{"compound": "reaction Ir(acac)3* + H* → Ir(acac)2* + Hacac* on Ir(211)", "system": "Hacac: acetylacetone (enol), acac: acetylacetonate", "method": "RPBE//rev-vdW-DF2", "remark": "the path may rise further; only an estimate, as no saddle converged", "E_act vs. separately adsorbed reactants [eV]": 2.52}
{"compound": "reaction Rh(CH2CHCHCH2)(Cp)* + O* → Rh(Cp)* + CH2CHCHCH2O* on Rh(211)", "method": "rev-vdW-DF2", "remark": "this method missed its lab check; the path may rise further; a much lower path may exist; only an estimate, as no saddle converged", "E_act vs. separately adsorbed reactants [eV]": 1.76}